DFT results

- tetragonal HfTlAlAs2 (P-4m2): DFT (PBE) near-Fermi-level density of states (DOS, window half-width ≈ 0.2 eV) 0.712 states/eV per atom
- cubic ordered Sn0.625Ge0.375 (P-43m), -2.4% biaxial strain in the (001) plane: DFT (PBEsol) near-Fermi-level density of states (DOS, window half-width ≈ 0.2 eV) 0.064 states/eV per atom, strain energy 8.957 meV per atom, average in-plane normal stress (+ tensile, − compressive) -1.995 GPa
- W2N (P-31m), -2% biaxial strain in the (0001) plane: optB88-vdW near-Fermi-level density of states (DOS, window half-width ≈ 0.2 eV) 0.695 states/eV per atom, average in-plane normal stress (+ tensile, − compressive) -1.312 GPa
- Zn4Sb2S (P4/mmm): PW91 (remark: doubtful) near-Fermi-level density of states (DOS, window half-width ≈ 0.2 eV) 0.357 states/eV per atom
- trigonal RuNbN (P3m1): DFT (PBE) near-Fermi-level density of states (DOS, window half-width ≈ 0.2 eV) 0.709 states/eV per atom, mean Fermi velocity ⟨v_F⟩ 4.086 10⁵ m/s
- monoclinic ScNbNi2 (Pm): r2SCAN meta-GGA near-Fermi-level density of states (DOS, window half-width ≈ 0.2 eV) 0.658 states/eV per atom, mean Fermi velocity ⟨v_F⟩ 2.137 10⁵ m/s
- monoclinic B2NAs (C2/m), -2% biaxial strain in the (001) plane: rVV10 (remark: doubtful) near-Fermi-level density of states (DOS, window half-width ≈ 0.2 eV) 0.120 states/eV per atom
- BaCaCd4Sb4 (P2/m), +3% uniaxial strain along [010]: revPBE (remark: doubtful) near-Fermi-level density of states (DOS, window half-width ≈ 0.2 eV) 0.030 states/eV per atom
- Hf2TiSe3Te3, 2D slab: DFT (PBEsol) near-Fermi-level density of states (DOS, window half-width ≈ 0.2 eV) 0.260 states/eV per atom
- tetragonal Sr2TaSnO6 (P4/mmm), at 1.5 GPa: LAK (remark: doubtful) near-Fermi-level density of states (DOS, window half-width ≈ 0.2 eV) 0.127 states/eV per atom
- orthorhombic Cu2NiSn (Amm2), +2.4% uniaxial strain along [010]: DFT (PBEsol) near-Fermi-level density of states (DOS, window half-width ≈ 0.2 eV) 0.449 states/eV per atom, strain energy 2.424 meV per atom, stress along the uniaxial loading direction (positive for tension) 2.301 GPa
- cubic ScRuCd2 (Fm-3m), on the lattice of ScRuGa2: DFT (PBE) near-Fermi-level density of states (DOS, window half-width ≈ 0.2 eV) 1.041 states/eV per atom, mean Fermi velocity ⟨v_F⟩ 3.367 10⁵ m/s